{"compound": "perovskite BaZrO3 supercell of 8 formula units with 2 Zr replaced by In and 1 O removed", "system": "lowest-energy configuration found, zero stress, Pmm2, pseudocubic axes a ≤ b ≤ c", "method": "PBEsol on r2SCAN+rVV10 geometries", "remark": "not checked against measurements; its symmetry isn't settled", "a-axis Born effective charge averaged over the Ba atoms [e]": 2.68, "average Born effective charge of Ba along the b axis [e]": 2.70, "average c-axis Born charge of barium [e]": 2.80, "a-axis Born effective charge averaged over the Zr atoms [e]": 5.91, "average Born effective charge of Zr along the b axis [e]": 5.91, "average c-axis Born charge of zirconium [e]": 6.01}